{"formula": "chalcopyrite AgAlSe₂", "xc": "r²SCAN", "direction-averaged n(0)": 2.470, "experiment": "refractive index = 2.47 (chalcopyrite)"}